Calculated properties

Within r2SCAN+rVV10, Y$_{2}$SrTe$_{4}$ (space group P2/m, no. 10) is found to have an electron effective mass along [010] of 0.26 m_e, an effective electron mass m*$_{e}$ (∥ [101]) of 0.31 m_e and a conduction-band effective mass at 2° from [10−1] of 2.9 m_e.

Within r2SCAN+rVV10, CsKTlCl3 (space group #11) is found to have an electron effective mass along [010] of 0.55 m_e.